Computed values

Compound  Space group  System  Theory  Remark  Result
WOCl4 on fluorinated α-Al2O3(0001), bridging F density 15.3 × 10¹⁴ cm⁻²  -  adsorbed as the whole molecule, 0.73 per square nanometre  rev-vdW-DF2//r²SCAN+rVV10  not checked against measurements  E_ads (negative for stable adsorption) -0.39 eV
low-density amorphous structure of InGaZnO4 at 4.75 grams per cubic centimetre  -  O atom (bonded to 1 Ga and 2 Zn; 2.66 Å from the defect) at an O vacancy holding two H (charge 0; as two H on metals; the missing O was bonded to 1 In and 3 Zn; nearest metals Zn at 1.9 Å, In at 2.0 Å, Zn at 2.1 Å, Zn at 2.9 Å and Zn at 3.1 Å)  LAK on r²SCAN geometries  such values missed their lab check; a learned potential made the glass  electric quadrupole coupling constant C_Q of the O-17 nucleus 4.78 MHz
low quartz (silicon(IV) oxide)  -  Al_Si–S_O, q = -1  r2SCAN meta-GGA  such values missed their lab check  O 1s BE(defective) − BE(pristine), initial state only, single atom, higher-valued of 2 kinds of site at 3.8 Å from the defect centre -0.83 eV; initial-state chemical shift of the oxygen 1s binding energy for one atom 3.9 Å from the centre of the defect, referenced to the perfect lattice -0.72 eV
Cu(110) slab, initially bare, with O surface coverage of 22.3 atoms per square nanometre  -  reaction 1/2 O2(g) → O(surface), surface unit cell of 0.72 nm²  r²SCAN+rVV10  this method missed its lab check; a rebuilt layer, which a real surface needn't reach; r2SCAN+rVV10's magnetism here may be an artefact  cumulative average reaction energy up to this coverage, starting from zero -1.60 eV; avg. reaction energy, initial coverage 16.7 nm⁻², final coverage as stated -1.49 eV
otherwise H-covered Si(001)-2×1 with unrebonded SB steps  -  reaction CH3* + H* → CH4(g) (recombinative desorption) at two neighbouring atoms of a step's edge (Si-CH3 and Si-H), 4.73 nm² cell  RPBE//r²SCAN+rVV10  r2SCAN+rVV10 missed its lab check on barriers; a spin crossing wasn't calculated; a state with two lone dangling bonds may have a lower, spin-polarized form  E_a 2.87 eV
complexation equilibrium [Zn(H2O)6]²⁺ + NO2⁻ ⇌ [Zn(NO2)(H2O)4]⁺ + 2 H2O in water  -  ligand, in any protonation state: nitrite  DLPNO-CCSD(T)/CBS//B3LYP-D4 plus ωB97M-V/SMD solvation with no outer waters  the same calculation in ωB97M-V/SMD missed its lab check; the method's mean absolute error on like measurements is 9.5 log units  log10 of the complex formation constant at 25 °C 5.9
H-covered Ru(0001) (θ = 1 ML, fcc sites)  -  N atom (in C10H31N5Ta, which has no bond to the surface; bonded to H, 2 C and Ta) of reacted Ta(NMe2)5 (turned into C10H31N5Ta (with H from the slab, with no bond to the surface)), coverage 0.99 × 10¹⁴ cm⁻²  r²SCAN ΔSCF on r²SCAN+rVV10 geometries  not checked against measurements; other products may be lower  initial-state part of the N 1s shift (relative to N bonded to 2 C and Ta in gaseous Ta(NMe2)5, the mean over its unlike such atoms, after adding the adsorbate-free surface's work function) 3.93 eV
reaction SiClI3* → SiI3* + Cl* on Si-terminated ZrSi2(021) (axes c < a < b)  -  -  RPBE//rev-vdW-DF2  not checked against measurements  reaction energy E_rxn, non-interacting separate adsorbates -1.50 eV
dissociation of adsorbed SiHBr3 into SiHBr2* and Br* on Si-terminated C54 TiSi2(111)  -  -  rev-vdW-DF2  not checked against measurements  reaction energy E_rxn, non-interacting separate adsorbates -0.84 eV
freestanding (011)-oriented HfO2 thin film 8 cation layers thick, cut from the ferroelectric orthorhombic Pca2_1 phase  -  polar axis c, with 1 × (O²⁻ added on the positive face and O²⁻ taken off on the negative face) per 37 Å² cell  HSE06 on r²SCAN+rVV10 geometries  not checked against measurements; it may have no barrier to the lower form; only metastable; the k-mesh can miss a band edge  electron affinity from the bulk CBM at the positive polar surface 1.91 eV; electron affinity (EA) based on the bulk conduction band edge, on the face with negative polarisation charge 0.10 eV
an adlayer of BH on Rh(111)  -  1.01 nm² cell  rev-vdW-DF2  -  work function at an adsorbate density of 15.9 nm⁻² 5.46 eV; average net Bader charge on each adsorbate at 15.9 nm^-2 0.30 e; work function at an adsorbate density of 17.9 nm⁻² 5.24 eV; average net Bader charge on each adsorbate at 17.9 nm^-2 0.25 e; work function at an adsorbate density of 19.9 nm⁻² 5.37 eV; average net Bader charge on each adsorbate at 19.9 nm^-2 0.17 e
ZrO2 glass  -  one N2 molecule, closest guest–host pair N···O at 2.05 Å, in one cell's bottleneck, bounded by a ring of 4 Zr plus 4 O and centred 1.52 Å from the nearest atom of the glass without the guest  r²SCAN on r²SCAN+rVV10 geometries  not checked against measurements; a learned potential made the glass; for the intact gas, which may also react with the glass; a lower path may be missing  energy barrier for permeation from the gas phase to the highest saddle point on the most favourable path through the glass 5.13 eV; activation energy for diffusion, from the most stable site to the top of the easiest path through the glass 3.57 eV
AlN  P63mc  wurtzite structure, in shear on (10-10) along [0001], other stresses relaxed  r2SCAN meta-GGA  on a k-mesh that may miss the band edges  calculated bandgap under a shear strain of 0% 4.93 eV; calculated bandgap under a shear strain of 1.4% 4.92 eV; calculated bandgap under a shear strain of 3.5% 4.87 eV; calculated bandgap under a shear strain of 7% 4.74 eV; calculated bandgap under a shear strain of 10.5% 4.56 eV; calculated bandgap under a shear strain of 14% 4.36 eV
bare Mo(110)  -  reaction [C4H9S]* + Mo(cht)(CO)3 → [C4H9S]Mo(cht)(CO)2* + CO (Mo(cht)(CO)3 = tricarbonyl(cycloheptatriene)molybdenum) at a full inhibitor layer of butanethiol (bound by BuSH → C4H9S* + ½ H2; 5.9 per nm²), less one molecule per cell,, 1.54 nm² cell, gas at 10 Pa  transition-state theory on r²SCAN+rVV10  not checked against measurements; a structure isn't fully relaxed; from a constrained structure, not a true saddle; with estimated vibrations  log10(ν / s⁻¹) of the reaction out of the adsorbed state at 250 °C 10.3; log k (base 10, k in s⁻¹) for the surface reaction from the adsorbed state at 250 °C -33.4
amorphous indium gallium zinc oxide with an atomic ratio of In:Ga:Zn = 3:1:2  -  O atom (bonded to 2 In, 1 Ga and 1 Zn; 3.68 Å from the defect) at interstitial H (charge +1; as a hydroxyl; nearest metals In at 2.6 Å, In at 2.6 Å, In at 2.7 Å, Ga at 2.8 Å and Ga at 2.9 Å)  HSE06 on r²SCAN geometries  such values missed their lab check; a learned potential made the glass  electric quadrupole coupling constant C_Q of the O-17 nucleus 2.66 MHz
the reaction CHNH2* → CHNH* + H* on Ni-terminated δ-Ni2Si(100) (axes b < a < c)  -  -  harmonic transition-state theory on optB88-vdW//rev-vdW-DF2  the same calculation in rev-vdW-DF2 missed its lab check on barriers  decadic logarithm of the forward rate coefficient in s⁻¹ at 200 °C 5.4; decadic logarithm of the forward rate coefficient in s⁻¹ at 300 °C 6.8; decadic logarithm of the forward rate coefficient in s⁻¹ at 400 °C 7.8; common logarithm of the rate constant of the back reaction in s⁻¹ per site, at 300 °C and unit coverages 4.0